First-principles data

crystal & case & theory & remark & energy of the final state relative to the neutral passivated site alone and a hole at the valence edge of Ge [eV] \\
\hline
a Ge dangling bond (backed by three Ge) near the interface of Al2O3 on Ge(001) & 0.7 Å into the Ge from interface 1, the upper (001) face of Ge against Al2O3, total charge +1, reaction: Ge-H → bare Ge + H in a nearby bond & HISS & one path at one site in one model; the bonds that change differ from those named; an end point may not be fully relaxed; not checked against measurements & 0.76 \\